monoclinic hafnia, Lu incorporated on the Hf sublattice complexed with W incorporated on the Hf sublattice, charge 0, spin 1/2, about C1 symmetry, nucleus: W with 7 O at 1.92 to 2.22 Å, part of the defect and with the most spin by PBEsol on HSE06 geometries (remark: transition-metal guests' couplings missed their lab check; the orbital term is left out, and may be large; the isotropic part lacks core polarization) => axial ¹⁸³W hyperfine coupling b (A∥ = a + 2b) 34.9 MHz
ordered Hf0.5Zr0.5O2 (Pc, no. 7), La incorporated on the Zr sublattice complexed with W incorporated on the Hf sublattice, polar orthorhombic phase, Hf and Zr in alternate (001) planes, charge 0, spin 1/2, about C1 symmetry, nucleus: W with 7 O at 1.85 to 2.28 Å, part of the defect and with the most spin by PBEsol on HSE06 geometries (remark: transition-metal guests' couplings missed their lab check; the orbital term is left out, and may be large; the isotropic part lacks core polarization) => axial ¹⁸³W hyperfine coupling b (A∥ = a + 2b) -33.6 MHz